Computed values

r2SCAN with spin-orbit coupling, ΔSCF scaled to measurement gives O3Rb2Zr [Cmcm, No. 63] a Bi³⁺ A-band absorption energy of 3.04 eV. r2SCAN with spin-orbit coupling, ΔSCF scaled to measurement gives Br6K3Sc [P21/c, No. 14] a Bi³⁺ A-band absorption energy of 3.27 eV. r2SCAN with spin-orbit coupling, ΔSCF scaled to measurement gives Na3LuBr6 [C2] a Bi³⁺ A-band absorption energy of 3.30 eV. r2SCAN with spin-orbit coupling, ΔSCF scaled to measurement predicts that rhombohedral GaLaO3 [R-3c, No. 167] has a Bi³⁺ A-band absorption energy of 4.22 eV.